La2Pt4In3Ge (P-4m2) was studied in r²SCAN, where its ρ equals 11.1 g cm⁻³.

Within r²SCAN, UCuGe (P-6m2) is found to have a ρ of 10.4 g cm⁻³.

Within r²SCAN, Sr2MgIn3Al4 (P-4m2) is found to have a ρ of 4.32 g cm⁻³.

Ca16Si17N34 (#216) was studied in r²SCAN, where its ρ equals 3.14 g cm⁻³.